Calculated properties

crystal; space group; theory; remark; mixing enthalpy with respect to Cm Sr2Ag3In and Cm Ca2Ag3In [meV per atom]
SrCa3Ag6In2; Pm; DFT (LDA); doubtful: it includes the strain energy of another functional's geometry; 4.310
ordered Sr1.5Ca0.5Ag3In; Pm, no. 6; DFT (LDA); doubtful: it includes the strain energy of another functional's geometry; 3.437